DFT results

HSEsol gives a sheet of YHBrI (R3m, No. 160) (3 layers) (remark: doubtful) an ionization energy of 6.90 eV.